First-principles data

hydroxylated α-cristobalite SiO₂(101) (single silanols, 4.9 OH/nm²), band of the Hf-O stretch of O bonded to C and Hf (mixed with the O-C stretch of CH3 bonded to O; 2 modes per cell) at the reacting site before the step O-Hf(OMe)3* → O-HfH(OMe)2* + H2C=O (earlier: Hf(OMe)4 monomer binds at O-H and loses OMe as MeOH), slab model with a cell area of 1.6 nm² by r2SCAN+rVV10 (remark: such values missed their lab check in r2SCAN+rVV10; less sure, as it couples to atoms that were held) -> intensity-weighted ⟨ν̃_harm⟩ 489 cm-1, harmonic wavenumber after deuteration (H → D) 467 cm-1